DFT results

gas-phase silylation Ni(CH2CHCH2)Cp + SiHCl3 → Ni(SiCl3)Cp + CH3CHCH2 by ωB97X-D3(BJ) (remark: a ground state's spin is unsure) -> Ni-Si distance (new bond in the first product) 2.29 Å, Ni-Si Mayer bond order (new bond in the first product) 0.92, Hirshfeld charge on the Ni in the first product 0.21 e